First-principles data

Mn7Ga2O6 [C2/m] / PET-OMat-S (machine-learned potential) (remark: without LO-TO splitting) / top zone-centre optical mode: 565 cm-1
orthorhombic ordered Sn0.5Ge0.5O2 [Cmmm], +2.4% biaxial (100) strain at constant perpendicular cell length / TPSS / electron effective mass m*: 0.14 mₑ